Simulation summary

Crystal; Symmetry; System; Functional; Hole eff. mass (directional harmonic avg.) [m₀]
Ga4AlAs3Sb2; Imm2; at 1 GPa; DFT (r2SCAN); 0.122